First-principles data

## Si(100)-(2×1):Cl with one Cl on each dimer atom, etch step (*Si)2SiCl2 + HCl(g) → (*Si)SiCl3 + *SiH (HCl breaking the Si-Si back bond; once the site has reacted with 1 HCl), 1.18 nm² supercell
RPBE//r2SCAN+rVV10 results
remark: not checked against measurements; includes the strain of a crowded layer
energy of adsorption before the reaction step (negative if bound): 0.05 eV
reaction energy relative to the separated reactants: 0.20 eV

## amorphous SiO₂ with 1.4 × 10¹⁴ free OH groups/cm², etch step (*O)3Si(OH) + HF(g) → (*O)3SiF + H2O(g) (HF replacing OH), scission of the 1.62 Å bond at the Si with starting Si-O bonds of 1.62, 1.63, 1.65 and 1.66 Å, in-plane cell area 1.45 nm²
r2SCAN+rVV10 results
remark: not checked against measurements; one patch of a glass that a learned potential made; one site of one small amorphous model; the surface is metastable, as it has a lower form
energy change on adsorption of the intact reactant (negative if bound): -0.49 eV
E_rxn (non-interacting products minus non-interacting reactants): -0.40 eV
energy of the adsorbed products relative to the separated reactants: -0.63 eV
energy required to desorb the volatile reaction product: 0.23 eV